PBEsol run on isolated Mg adatom at a close-packed step edge of W(110) finished: energy change on moving from the terrace to the foot of the step = -0.593 eV